| compound | symmetry | method | formation enthalpy [eV/atom] |
|---|---|---|---|
| Sn$_2$BiTaO$_6$ | #87 | DFT (LDA) | -1.88 |
| ordered Hf$_{0.5}$Zr$_{0.5}$O$_2$ | #166 | DFT-PBE | -3.39 |